{"formula": "NbAsO5", "sg": "P4/nmm", "case": "Ge substituting for As, 1 in 4", "xc": "DFT (r2SCAN)", "calculated gap between filled and empty levels [eV]": 0.000}
{"formula": "Pb2Sn4S3Se3", "sg": "Pm, #6", "xc": "HSE06@PBE", "remark": "doubtful: the k-points may have missed a band edge, or a crossing of bands", "calculated gap between filled and empty levels [eV]": 0.000}
{"formula": "In4GaAs4Sb", "sg": "Cm, #8", "xc": "PBE+D3(BJ)", "calculated gap between filled and empty levels [eV]": 0.000}
{"formula": "SnSiGe2", "sg": "Pmm2", "case": "As substituting for Ge (site 4 of 6), 8.33% As", "xc": "DFT (PBE)", "calculated gap between filled and empty levels [eV]": 0.000}
{"formula": "Cd2Hg2SeTe3", "sg": "P3m1", "case": "As substituting for Se, 1 in 4", "xc": "DFT (PBEsol)", "calculated gap between filled and empty levels [eV]": 0.000}
{"formula": "Sn3PtS7Se", "sg": "R3m, #160", "case": "P_Se, 1 of 4 replaced", "xc": "DFT (PBEsol)", "calculated gap between filled and empty levels [eV]": 0.083}
{"formula": "2H-WS2", "sg": "P63/mmc", "case": "neutral W vacancy, 24-atom cell", "xc": "HSE06@PBE", "remark": "doubtful: the step to a band edge, which was taken from another method's bands, may not hold here", "calculated gap between filled and empty levels [eV]": 0.050}
{"formula": "W3MoSe4Te4", "sg": "P3m1", "case": "neutral W vacancy (next to 6 Se), 36-atom cell", "xc": "rev-vdW-DF2", "remark": "doubtful: the moment doesn't fit the electron count, so bands are partly filled on this k-mesh", "calculated gap between filled and empty levels [eV]": 0.000}
{"formula": "TiGe3O8", "sg": "Cmmm, #65", "case": "F_O (site 2 of 3), 1 of 16 replaced", "xc": "DFT (PBE)", "calculated gap between filled and empty levels [eV]": 0.000}
{"formula": "In4SnS8", "sg": "R3m", "case": "Sb substituting for S (next to 2 In and 1 Sn), 1 in 16", "xc": "PBE0", "remark": "doubtful: the moment doesn't fit the electron count, so bands are partly filled on this k-mesh", "calculated gap between filled and empty levels [eV]": 0.000, "net spin moment of the cell [μB]": 0.751, "largest spin moment on one atom [μB]": 0.203}
{"formula": "calcium boride (CaB6)", "sg": "Pm-3m, #221", "case": "C_B, x_C = 4.17%", "xc": "DFT (r2SCAN)", "calculated gap between filled and empty levels [eV]": 0.000}
{"formula": "Mg3FeF8", "sg": "Cmmm", "case": "neutral F vacancy (site 1 of 3), 24-atom cell", "xc": "hybrid DFT (HSE06)", "calculated gap between filled and empty levels [eV]": 1.826, "net spin moment of the cell [μB]": 7, "largest spin moment on one atom [μB]": 3.738}
{"formula": "wurtzite-derived beta-CuGaO2", "xc": "DFT (PBE)", "calculated gap between filled and empty levels [eV]": 0.195}
{"formula": "iridium cobalt silicide (IrCo3Si4)", "sg": "R3, #146", "case": "Fe_Ir, 1 of 4 replaced", "xc": "DFT (PBEsol)", "calculated gap between filled and empty levels [eV]": 0.000}
{"formula": "Ga2S2Te", "sg": "I41md, #109", "case": "Sn_Ga, 1 of 12 replaced", "xc": "PBE0", "calculated gap between filled and empty levels [eV]": 1.449, "net spin moment of the cell [μB]": 1, "largest spin moment on one atom [μB]": 0.258}
{"formula": "magnesium hafnium titanium oxide (Mg4HfTiO8)", "sg": "C2/m, #12", "case": "H_i (q = 0), 28-atom supercell", "xc": "hybrid DFT (HSE06)", "calculated gap between filled and empty levels [eV]": 0.000}